Calculated properties

We ran B3LYP-D4/C-PCM with no outer waters on aqueous [Au(C2H3O2)(OH)(H2O)2]⁺ (square planar, singlet, ligand bound by 1 carboxyl O; ligand, in any protonation state: acetate) and found that its Au–O(carboxyl) bond length is 1.988 Å, its Au–OH bond length is 1.950 Å, its minimum Au–O(H2O) bond distance is 2.058 Å and its longest Au–water bond distance is 2.064 Å.
When [Au(C2H3O2)2(H2O)2]+ in aqueous media (square planar, singlet, ligand bound by 2 carboxyl O; ligand, in any protonation state: acetate) is calculated with B3LYP-D4/C-PCM with no outer waters, the Au–O(carboxyl) bond length is 1.997 Å and the bond length R(Au–OH₂) is 2.032 Å.